Computed values

monoclinic HfO2 (space group P21/c), interstitial Ni, net spin 1 μB at charge +1 and 0 μB at charge 0 / hybrid DFT (HSE06) / transition level above valence band (+1/0): 4.56 eV / transition level below conduction band (+1/0): 1.16 eV
tetraboron carbide (space group #8), Cl incorporated on the C sublattice, 2a site, CN = 4 (B), d_avg = 1.56 Å / hybrid DFT (HSE06) (remark: the host's gap may be too narrow) / transition level above valence band (+3/+2): 1.82 eV / transition level below conduction band (+3/+2): 1.99 eV
α-quartz silicon(IV) oxide (space group #154), defect pair of S incorporated on the O sublattice and Zr incorporated on the Si sublattice, total magnetic moment 1 μB for q = +3 and 0 μB for q = +2, metastable configuration at q = +3 / hybrid DFT (HSE06) (remark: it has rearranged away from the named sites; an unsure charge correction) / transition level above valence band (+3/+2): 0.05 eV / transition level below conduction band (+3/+2): 7.77 eV
zinc-blende ZnS (space group #216), Pb incorporated on the Zn sublattice / DD-RSH-CAM (remark: spin-orbit coupling matters here, and is left out) / transition level above valence band (+2/+1): 1.17 eV / transition level below conduction band (+2/+1): 2.92 eV / transition level above valence band (+1/0): 1.70 eV / transition level below conduction band (+1/0): 2.39 eV
HfZrO4 (space group Pc), Ag on Hf's site, net spin 0 μB at charge -1 and 1 μB at charge -2 / DFT (r2SCAN) (remark: this method missed its lab check) / transition level above valence band (-1/-2): 1.31 eV / transition level below conduction band (-1/-2): 3.16 eV
gallium mononitride, defect pair of In incorporated on the Ga sublattice and a N self-interstitial, overall spin moment 1 μB when the defect charge is +2, 2 μB when it is +1 / hybrid DFT (HSE06) (remark: the pair isn't bound at some charges) / transition level above valence band (+2/+1): 0.43 eV / transition level below conduction band (+2/+1): 2.78 eV
germanium, defect pair of a substitutional S dopant and a lattice vacancy, ground-state structure at each charge state q / DD-r²SCAN (remark: the spin is unsure; one charge would lose its carrier to a band) / transition level above valence band (+1/0): -0.01 eV / pressure coefficient of the transition level's height above the valence band (+1/0): -5 meV/GPa / pressure coefficient of the transition level's depth below the conduction band (+1/0): 54 meV/GPa
rhombohedral dibismuth triselenide, Si incorporated on the Se sublattice, Wyckoff 6c, CN = 3 (Bi), d_avg = 2.85 Å / DD-RSH-CAM (remark: spin-orbit coupling matters here, and is left out; this method missed its lab check) / transition level above valence band (+4/0): 0.51 eV / transition level below conduction band (+4/0): 0.23 eV
amorphous AlN with one added Mo atom, ensemble mean over amorphous models, lowest-energy site in each / PBEsol on r²SCAN geometries (remark: not checked against measurements; a learned potential made the glass) / transition level above valence band (+2/+1): 0.84 eV
ScAl7N8 (space group Cm), vanadium (V, which isn't a vacancy) on Sc's site, an ordered alloy / G₀W₀@r²SCAN + r²SCAN relaxation energies (remark: less sure for a partly filled d or f shell; the host's gap may be too narrow; not converged with the cell's size; not checked against measurements) / transition level above valence band (+2/+1): 2.11 eV
ordered Mg₀.₂₅Zn₀.₇₅Se (space group #215), Ti incorporated on the Zn sublattice, ordered phase of the alloy / r²SCAN with HSE06 band edges (remark: less sure for a partly filled d or f shell; the host's gap may be too narrow; this method missed its lab check) / transition level above valence band (+2/+1): 0.75 eV / transition level below conduction band (+2/+1): 1.89 eV / transition level above valence band (+1/0): 1.71 eV / transition level below conduction band (+1/0): 0.93 eV
magnesium aluminium oxide spinel (space group #227), Bi incorporated on the Al sublattice / G₀W₀@r²SCAN + r²SCAN relaxation energies (remark: spin-orbit coupling matters here, and is left out; an unsure finite-size correction; the host's gap may be too narrow; not converged with the cell's size; not checked against measurements) / transition level above valence band (+2/+1): 2.98 eV / transition level above valence band (-2/-3): 7.60 eV
ceria (ceric oxide) (space group #225), Sc incorporated on the Ce sublattice, overall spin moment 2 μB when the defect charge is +1, 1 μB when it is 0 / DFT (r2SCAN) (remark: the same atoms are lower as another defect; the host itself traps this carrier about as well; this method missed its lab check) / transition level above valence band (+1/0): 0.18 eV / transition level below conduction band (+1/0): 2.06 eV
alpha-diantimony tritelluride, interstitial N atom / hybrid DFT (HSE06) (remark: an unsure finite-size correction; a lower state may be missing; spin-orbit coupling matters here, and is left out; a charge may not be stable; this method missed its lab check) / transition level above valence band (-1/-3): 0.31 eV
ordered In₀.₂₅Al₀.₇₅As (space group #215), P incorporated on the Al sublattice, ordered phase of the alloy / hybrid DFT (HSE06) (remark: a charge may not be stable) / transition level above valence band (-1/-2): 2.10 eV / transition level below conduction band (-1/-2): 0.05 eV
sapphire (aluminum(III) oxide), interstitial Pt atom, total magnetic moment 1 μB for q = -1 and 0 μB for q = -2, metastable configuration at q = -2 / DD-r²SCAN (remark: one charge is never the lowest (negative U)) / transition level above valence band (-1/-2): 7.07 eV / transition level below conduction band (-1/-2): 3.08 eV